Simulation summary

diffusion Monte Carlo on cohesion (with LDA's fixed nodes, against r2SCAN) gives NP3Sr6 (R-3) a DMC correction to E_coh of -0.12 eV/atom.

diffusion Monte Carlo on cohesion (with LDA's fixed nodes, against r2SCAN) predicts that Al2As2O7Sr (R-3) has a DMC correction to E_coh of 0.00 eV/atom.

diffusion Monte Carlo on cohesion (with LDA's fixed nodes, against r2SCAN+rVV10) predicts that Cl2LiO4Sb3 (Amm2) has a DMC correction to E_coh of -0.13 eV/atom.

diffusion Monte Carlo on cohesion (with LDA's fixed nodes, against r2SCAN+rVV10) predicts that ordered MgTe0.8Se0.2 (P3m1) has a DMC correction to E_coh of -0.10 eV/atom.

diffusion Monte Carlo on cohesion (with LDA's fixed nodes, against r2SCAN) predicts that ordered BeSiAs1.5P0.5 (C2) has a DMC correction to E_coh of -0.10 eV/atom.

diffusion Monte Carlo on cohesion (with LDA's fixed nodes, against r2SCAN) gives diaspore (AlHO2) (Pnma) a DMC correction to E_coh of 0.03 eV/atom.

diffusion Monte Carlo on cohesion (with LDA's fixed nodes, against r2SCAN+rVV10) predicts that orthorhombic Sb2Se3 has a DMC correction to E_coh of -0.20 eV/atom.

diffusion Monte Carlo on cohesion (with LDA's fixed nodes, against r2SCAN) predicts that cubic Mg3N2 has a DMC correction to E_coh of -0.09 eV/atom.

diffusion Monte Carlo on cohesion (with LDA's fixed nodes, against r2SCAN+rVV10) gives rock-salt ClNa a DMC correction to E_coh of -0.02 eV/atom.

diffusion Monte Carlo on cohesion (with LDA's fixed nodes, against r2SCAN) predicts that Ba2C6MgN6O6 (R-3) has a DMC correction to E_coh of -0.08 eV/atom.

diffusion Monte Carlo on cohesion (with LDA's fixed nodes, against r2SCAN+rVV10) gives Ba2HIO (Cmme) a DMC correction to E_coh of -0.16 eV/atom.

diffusion Monte Carlo on cohesion (with LDA's fixed nodes, against r2SCAN) gives rock-salt BaO a DMC correction to E_coh of -0.10 eV/atom.

diffusion Monte Carlo on cohesion (with LDA's fixed nodes, against r2SCAN+rVV10) predicts that Ca2Si5N8 (Cc) has a DMC correction to E_coh of -0.13 eV/atom.

diffusion Monte Carlo on cohesion (with LDA's fixed nodes, against r2SCAN) predicts that CaTi2O4-type Al2MgO4 has a DMC correction to E_coh of 0.00 eV/atom.

diffusion Monte Carlo on cohesion (with LDA's fixed nodes, against r2SCAN+rVV10) gives FO4Sb3 (P2/c) a DMC correction to E_coh of -0.15 eV/atom.

diffusion Monte Carlo on cohesion (with LDA's fixed nodes, against r2SCAN) gives Na2B2Se7 (C2/c) a DMC correction to E_coh of 0.01 eV/atom.